First-principles data

[DFT-PBE] NiPtAg2Cu4 in P4/mmm: D(E) averaged from about 0.4 eV below to about 0.4 eV above EF = 0.409 states/eV per atom
[PET-MAD-S 1.6 (machine-learned potential)] rhombohedral Ca3SiGe5 in R3, no. 146, (0001) plane strained biaxially by -2.4%: volume = 22.1 Å³ per atom
[DFT-PBE] PtMnO2 in P4/mmm: net magnetic moment μ = 0.00 μB per atom
[DFT-PBEsol] rhombohedral ordered Sn0.1Ge0.9 in R3m, no. 160 (remark: doubtful): D(E) averaged from about 0.2 eV below to about 0.2 eV above EF = 0.048 states/eV per atom
[DFT-PBE] rhombohedral ordered Cd0.5Zn0.5Te in R3m, no. 160: G_Hill = 16.77 GPa, polycrystalline Young's modulus (Hill) = 43.89 GPa, elastic constant C11 = 62.65 GPa, elastic constant C12 = 26.05 GPa, elastic constant C13 = 23.76 GPa
[DFT-r2SCAN] cubic calcium fluoride CaF2 in Fm-3m, no. 225, (111) plane strained biaxially by -1%: harmonic average of the effective mass of holes over crystal directions = 1.968 m₀, E(ε) − E(0) = 1.175 meV per atom, mean in-plane stress σ∥ (positive = tensile) = -1.425 GPa
[RPBE] hexagonal ordered Cr2Ga0.5In0.5C in P-6m2, no. 187: calculated bandgap energy = 0.00 eV
[DFT-PBEsol] rhombohedral ordered In0.5Ga0.5AlO3 in R32, no. 155, R32-type order, 100% pairs of dissimilar atoms: conduction-band effective mass = 0.28 m₀
[DFT-PBE] tetragonal strontium zirconium ruthenium oxide Sr2ZrRuO6 in I4/m, no. 87: D(E) averaged from about 0.2 eV below to about 0.2 eV above EF = 0.273 states/eV per atom, electron spin polarization in an energy window around EF = -99.19 %, largest local magnetic moment (spin contribution) = 1.094 μB
[DFT (LDA)] palladium niobium telluride PdNb2Te6, 2D slab, +1.5% in-plane biaxial strain: D(E) averaged from about 0.2 eV below to about 0.2 eV above EF = 0.338 states/eV per atom
[PET-OMAD-S (machine-learned potential)] rhombohedral GeSe in R3m: G_Hill = 26.41 GPa, polycrystalline Young's modulus (Hill) = 65.05 GPa, elastic constant C11 = 98.68 GPa, elastic constant C12 = 27.07 GPa, elastic constant C13 = 29.31 GPa, elastic constant C33 = 37.23 GPa
[DFT-HSE06] monoclinic cesium chromium sulfide Cs4Cr2S5 in Cm, no. 8: net magnetic moment μ = 0.55 μB per atom
[PW91] rhombohedral bismuth iron aluminum oxide Bi2FeAlO6 in R3, no. 146 (remark: doubtful): harmonic average of the effective mass of holes over crystal directions = 4.489 m₀
[DFT-PBE] Ta2NbVO10 in Pm: volume = 13.8 Å³ per atom
[DFT-PBEsol] Li2HOCl in Pnma: conduction-band effective mass = 0.57 m₀
[DFT-r2SCAN] monoclinic Ga3Al3N5As in Cm, no. 8, under biaxial strain of +2% in the (001) plane, other dimensions fixed: D(E) averaged from about 0.4 eV below to about 0.4 eV above EF = 0.037 states/eV per atom